compound, symmetry, system, functional, ionization potential (IP) [eV]
Hg3ZnTe4, R3m, "(11-20) surface, 6.8 Å film", PBEsol+D3, 5.0
AuGaS2, R-3m, "(11-20)-oriented surface, 7.2 Å thick film", hybrid DFT (HSE06), 6.7
Pb4SSe3, C2/m, "(010)-oriented surface, 8.6 Å thick film", HISS, 5.2
BaScAuSe3, P2_1/m, "(010)-oriented surface, 10.2 Å thick film", r2SCAN+SOC, 5.1
NaHClBr, Cm, "(010)-oriented surface, 4.4 Å thick film", DFT (PBEsol), 7.3
CaSiN2, I-42d, "(110)-oriented surface, 5.5 Å thick film", MS1, 4.2
monoclinic GeO2, -, "(001)-oriented surface, 9.6 Å thick film", DFT (PBEsol), 7.6
Ga4AlP4Sb, Cm, "(010) surface, 5.9 Å film", DFT (PBEsol), 5.3